First-principles data

With optB88-vdW, we obtain for ZnMg2O3 (P-3m1, No. 164) (+1% biaxial strain in the (11-20) plane) a computed smallest direct gap of 2.985 eV.

Calculations on Ge5SiN8 (I-4, No. 82) with PET-MAD-S 1.6 (machine-learned potential) yield a volume of 10.9 Å3/atom.

Calculations on Al2GaP2As (Imm2, No. 44) with WC yield a computed smallest direct gap of 1.513 eV.

With r2SCAN, we obtain for ZrTi3Mo4Si8 (C2) a D(E) averaged from about 0.4 eV below to about 0.4 eV above EF of 0.536 states/eV per atom.